| Formula | Space group | Case | Theory | Remark | Result |
|---|---|---|---|---|---|
| clean Ru(0001) | - | band of the symmetric N-H stretch of NH2 bonded to two Ru (2 modes per cell) at the reacting site after the step N2H4 → NH2* + NH2* (N2H4 dissociates at its N-N bond), 1.0 nm² cell | rev-vdW-DF2 | the product may have lower forms | mean bond distance of the stretching bonds 1.027 Å |
| bare RuAl(110) | - | ordered monolayer of the thiol C11H22S (R-SH → RS* + ½ H2, R = undec-10-enyl) | BEEF-vdW on rev-vdW-DF2 geometries | this kind of calculation missed its lab check; r2SCAN+rVV10's magnetism here may be an artefact | most favourable monolayer density in terms of energy per molecule (of 3.19, 3.99 and 5.32) 3.99 molecules/nm² |
| α-cristobalite SiO2(101) slab bearing 4.9 single silanols (≡Si-OH) per square nanometer of surface | - | band of the O-H stretch of hydrogen-bonded OH bonded to Si (the higher in wavenumber of 2 such; one mode per cell) at the reacting site after the step O-H* + SiMe3(OEt) → O-SiMe2(OEt)* + CH4, 1.6 nm² cell | r2SCAN+rVV10 | such values missed their lab check in r2SCAN+rVV10; the product may have lower forms | harmonic frequency 3558 cm^-1; harmonic band position after H → D exchange 2595 cm^-1 |
| gaseous BMe2(dmae) | - | name: (2-dimethylaminoethoxy)dimethylborane | G0W0@ωB97X-D3(BJ)//ωB97X-D3(BJ) | not checked against measurements | electron binding energy of occupied level 19, numbered downward from the highest with degenerate levels taken together 21.1 eV; electron binding energy of occupied level 20, numbered downward from the highest with degenerate levels taken together 21.5 eV; electron binding energy of occupied level 21, numbered downward from the highest with degenerate levels taken together 22.1 eV; electron binding energy of occupied level 22, numbered downward from the highest with degenerate levels taken together 24.0 eV; electron binding energy of occupied level 23, numbered downward from the highest with degenerate levels taken together 29.4 eV; electron binding energy of occupied level 24, numbered downward from the highest with degenerate levels taken together 30.7 eV |
| clean Rh(111) | - | ordered monolayer of the carboxylic acid C8H8O2 (R-COOH → RCOO* + ½ H2, R = benzyl), 4.02 molecules per nm², 2 per cell | optB88-vdW on rev-vdW-DF2 geometries | not checked against measurements | energy change per molecule on reaction of the gas with the uncoated surface (negative if energy is released) -1.62 eV |
| substrate-free Hf0.5Zr0.5O2 film 8 cation layers thick, cut parallel to the (112) plane of the tetragonal P42/nmc crystal | - | indexed on a 3.6 × 3.6 × 5.2 Å cell, Hf and Zr in alternate planes, with 3 HF taken up on each face per 37 Å² cell | r2SCAN+rVV10 | not checked against measurements; it may have no barrier to the lower form; only metastable | effective coordination number in cation layer 2 from the surface, averaged over both faces 6.7; effective coordination number in cation layer 3 from the surface, averaged over both faces 7.2 |
| gaseous Mo(OMe)3 | - | name: trimethoxomolybdenum | binary-encounter-Bethe (BEB) theory on G0W0 levels//ωB97X-D3(BJ) | not checked against measurements | maximum of the total ionization cross section σ_ion(E) for electron collisions 20.7 Å²; electron kinetic energy at the ionisation cross-section peak (E_peak) 80 eV |
| the aqueous cleavage of the Sn-O bond of Sn(CH3)(OH)2-OSn(OH)2CH3 (a cluster model of a tin-oxo resist) by HCl | - | 3 further explicit waters, etchant at 1 mol/L, its parts already together, a path on which the metal first binds the new group | ωB97M-V/SMD//B3LYP-D4 | this method missed its lab check; the vibrations don't confirm a saddle; the metal has fewer neighbors than in many solids, so may react far more easily than its film; the metal may hold too few waters; ωB97M-V's barriers on metals are below measured ones; forms with a further bridge, which can be much lower, were left out | ΔG‡ at 25 °C (maximum rise in G from the reactants or any prior minimum) 17.9 kJ/mol; log10 of the per-bond transition state theory rate in s⁻¹ at 25 °C with 1 M preformed etchant complex 9.7 |
| unsupported 6-cation-layer (001) slab cleaved from ferroelectric o-Hf0.5Zr0.5O2 (Pca21) | - | polar axis c, Hf and Zr in alternate planes, 1×2 cell, with 2 × (OH⁻ added on the positive face and H⁺ added on the negative face), doped with 1 Zn for Hf and 1 O vacancy per 53 Å² cell, dopants in the outermost cation layer at the polarization's negative face | r2SCAN+rVV10 | not checked against measurements; includes a lasting rearrangement of the host; sensitive to the arrangement of H | E_vac offset change vs. undoped film (P+ face minus P− face) -0.89 eV |
| aqueous cleavage of the Si-Ge bond of Si(OH)2-Ge on an edge of a ten-atom cage cut from silicon and capped with H, as on a (100) face, with Si elsewhere (a cluster model of SiGe) by water | - | 3 further explicit waters, in pure water, associative path | ωB97M-V/SMD//B3LYP-D4 | this method missed its lab check | ΔG of the product complex vs. separated reactants (25 °C) -58.1 kJ/mol |
| c-silicon | - | substitutional gallium atom neighboring a substitutional platinum atom, charge 0, spin 1/2, about Cs symmetry, nucleus: Si with 1 Pt at 2.33 Å and 3 Si at 2.35 to 2.39 Å, 2.33 Å from the atom with the most spin, mean of 2 alike | HSE06 | - | atomic spin population (Voronoi partitioning) 0.066 electrons; atomic s spin population ρ_s (PAW sphere) 0.003 electrons; atomic p spin population ρ_p (PAW sphere) 0.017 electrons; integrated d spin density inside the atomic PAW sphere 0.004 electrons |
| clean Co(0001) | - | surface Co atom (bonded to 9 Co, and to C and O of the adsorbate; 0.1 Å above the adsorbate-free surface's top heavy atom) beside intact adsorbed butanal, coverage 1.19 per nm² | RPBE ΔSCF on r2SCAN+rVV10 geometries | its lab check passed, but had no case like this; its calibration, in a metal, may not carry over; about the mean of a spin-split line | Co 2p3/2 binding energy (referenced to the Fermi level, calibrated to one measured line) 778.29 eV |
| amorphous In-Zn mixed oxide with a molar In-to-Zn ratio of 1:2 | - | Zn atom (neighbours O at 1.93, 2.00 and 2.11 Å; H at 1.59 Å; nearest metal Zn at 2.68 Å; 1.59 Å from the defect) at interstitial H (charge -1; as H on metal; nearest metals Zn at 1.6 Å, Zn at 1.9 Å, In at 2.2 Å, Zn at 3.0 Å and In at 3.4 Å) | LAK ΔSCF on r2SCAN geometries | not checked against measurements; a learned potential made the glass; usually not the lowest form at this charge; without the cell's charged background, about 0.2 eV higher per unit of positive charge | E_B(Zn 2p) − ⟨E_B(Zn 2p, defect-free film)⟩ 0.45 eV |
| W-N bond-breaking reaction in wet etching of an oxidized tungsten nitride surface (modeled as the cluster WO2(OH)-NHWO2OH) by aqueous HF2⁻ | - | 3 further explicit waters, etchant at 1 mol/L, a path on which the metal first binds the new group | PBE0-D3(BJ)/SMD//B3LYP-D4 | this method missed its lab check; includes the metal's uptake of water; the metal may hold too few waters; forms with a further bridge, which can be much lower, were left out | reactant-complex free energy at 25 °C, referenced to the free reactants -40.9 kJ/mol; G(TS1) − G(separated reactants) for W–F bond formation with H transfer at 25 °C -19.0 kJ/mol; free energy at 25 °C of the intermediate with the bond unbroken and a new non-aqua ligand on the metal centre, relative to the isolated reactants -66.6 kJ/mol; relative free energy of TS2 at 25 °C (W-N cleavage, separated reactants taken as zero) -48.0 kJ/mol; ΔG of the product complex vs. separated reactants (25 °C) -139.3 kJ/mol |
| bare cubic TaN(100), distorted | - | etch step CH3F(g) → CH3 (on 1 Ta) + F (on 1 Ta) (CH3F breaking its C-F bond), 1.54 nm² cell | r2SCAN+rVV10 | not checked against measurements; its electronic state is in doubt; the ideal slab's distortion is peculiar to this cell | energy barrier from the adsorbed state 0.51 eV; transition-state energy vs. reactants at infinite separation -0.04 eV; reverse activation energy 3.52 eV; overall barrier (largest rise from any state to a later one) 0.51 eV |
| amorphous multicomponent oxide with In, Ga and Zn cations in a mole ratio of 2:1:3 | - | random atom, defect-free | r2SCAN ΔSCF | not checked against measurements; a learned potential made the glass | site-averaged O 1s CLS in 2 In + 1 Ga + 1 Zn coordination (5 sites, site BE minus mean O BE in the defect-free film) 0.09 eV; O 1s core-level binding energy shift relative to the O average in the defect-free film, averaged over the 8 sites bonded to 2 In and 2 Zn -0.07 eV; O 1s core-level binding energy shift relative to the O average in the defect-free film, averaged over the 6 sites bonded to 3 In and 1 Zn -0.15 eV; site-averaged O 1s CLS in 1 In + 1 Ga + 1 Zn coordination (4 sites, site BE minus mean O BE in the defect-free film) 0.06 eV; site-averaged O 1s CLS in 1 In + 1 Ga + 2 Zn coordination (11 sites, site BE minus mean O BE in the defect-free film) 0.21 eV; O 1s core-level binding energy shift relative to the O average in the defect-free film, averaged over the 4 sites bonded to 1 In and 3 Zn -0.28 eV |
| monoclinic zirconium oxide | P21/c, #14 | substitutional tellurium impurity at the oxygen site, charge -1, spin 1/2, on the O site with 3 Zr at a mean 2.09 Å, about C1 symmetry, nucleus: Te with 4 Zr at 2.60 to 2.93 Å and 5 O at 2.71 to 2.99 Å, part of the defect, 2.6 Å from the atom with the most spin | PBEsol on HSE06 geometries | - | atomic spin population (Voronoi partitioning) 0.011 electrons |
| ordinary Ge-Ge bond with one extra F, near the interface of GeO2 with Ge(001) | - | 1.1 Å into the Ge from interface 1 | HSE06 | one site in one model | total spin moment in charge state -1 0.00 Bohr magnetons; length of the shortest bond formed by the F atom, with Ge, charge state -1 1.849 Å; partial charge of the fluorine atom from intrinsic atomic orbitals, charge state -1 -0.59 e |
| amorphous In-Zn mixed oxide with a molar In-to-Zn ratio of 1:5 | - | O atom (bonded to 4 Zn at 1.97 to 2.04 Å), defect-free, quenched sample 6 | r2SCAN | such values missed their lab check; a learned potential made the glass | C_Q(¹⁷O) 2.72 MHz; electric-field-gradient (EFG) asymmetry η 0.74 |
| cobalt disilicide | Fm-3m, #225 | randomly distributed Ni_Co substitutional defects, 5.8 per 100 lattice sites, or 17% of the Co sites | r2SCAN on PBEsol geometries | - | g(E_F), electronic density of states per atom at the Fermi level 0.27 states/(eV atom) |
| Cl on O's site in amorphous In-Ga-Zn oxide (In:Ga:Zn = 1:4:1) | - | - | HSE06 | a learned potential made the glass; not checked against measurements; the sites that gave a value needn't be typical | intersite standard deviation of the energy change on filling the oxygen vacancy (per ½Cl2 consumed, vacant site charge 0, filled site charge +1, ε_F at the CBM) 0.56 eV; intersite standard deviation of the energy change on filling the oxygen vacancy (per ½Cl2 consumed, vacant site charge +2, filled site charge +1, ε_F at the CBM) 0.69 eV |
| Ta(NH2)2I3···NH3 precursor complex on the gas-phase protolysis pathway to Ta(NH2)3I2 + HI | - | singlet | ωB97X-D3(BJ) | - | Ta–I distance (bond broken in the reaction) 2.72 Å; Mayer bond order of the Ta–I bond broken in the reaction 1.00; H–N distance (bond broken in the reaction) 1.02 Å; Mayer bond order of the H–N bond broken in the reaction 0.96; d(Ta–N) for the bond formed by the reaction 2.35 Å; Mayer bond order (MBO) of the Ta–N bond created during the reaction 0.44 |
| V_O near the a-HfO2/1L-WS2 interface | - | 5.1 Å into the amorphous HfO2 from interface 2, at a site bonded to 3 Hf | HSE06+D3(BJ) | one site in one model; one charge is only metastable; the defect moves or rebonds away from this site; not converged with the cell's size; a lower structure may be missing; this method missed its lab check; includes rebonding | ΔQ (+2/0) 17.8 amu^½ Å |
| interstitial fluorine in an amorphous SiO2 stack between TaN(001) electrodes, enriched by 4.0 O per nm² | - | 1.7 Å from the electrode's outer plane at interface 1, 8.0×10¹³ per cm² | HSE06 | one site in one model; only its sign was checked against measurements | ΔSBH for electrons (positive = increase in effective work function) 0.28 eV |